1. Nb<sub>2</sub>SiTe<sub>4</sub> (P2/m): r²SCAN+rVV10 position of the reflectivity dip 400 nm, minimum reflectance of the dip 39 %
2. Sr3In2Si2 (Immm): DFT-r2SCAN EFG V<sub>zz</sub> (In) 3.82 ×10²¹ V/m², EFG asymmetry (In) 0.25, absolute value of eQV_zz/h at the indium nucleus 71.2 MHz, highest ν<sub>NQR</sub>(In) 11.8 MHz, EFG V<sub>zz</sub> (Si) -1.59 ×10²¹ V/m², EFG asymmetry (Si) 0.35
3. Au<sub>2</sub>CuCa<sub>5</sub> (Pbam): DFT-r2SCAN average QTAIM charge of Ca 1.29 e, average QTAIM charge of Cu -2.19 e, average QTAIM charge of Au -2.12 e
4. V<sub>2</sub>TaP (Cmcm): DFT-r2SCAN Ta 5d electron count per atom (filled states) 4.2, mean energy of the filled tantalum 5d states measured from the Fermi level -2.69 eV, V 3d electron count per atom (filled states) 4.0, mean energy of the filled vanadium 3d states measured from the Fermi level -2.10 eV, P 3p electron count per atom (filled states) 3.7, mean energy of the filled phosphorus 3p states measured from the Fermi level -5.48 eV